Q: What does LDA give for wurtzite-type Zn0.67Mg0.33O containing 8.33 at.% substitutional sulfur on an anion basis (stress-free, one quasi-random Zn32Mg16O44S4 cell) (remark: not checked against measurements)?
A: The electromechanical coupling kt² is 10.9 %.

Q: What does r2SCAN+rVV10 give for w-ZnO:Cd with Cd at 8.33% of cation sites ((0001) film at +2% biaxial strain, one quasi-random Zn44Cd4O48 cell) (remark: not checked against measurements)?
A: The electromechanical coupling kt² is 15.5 %.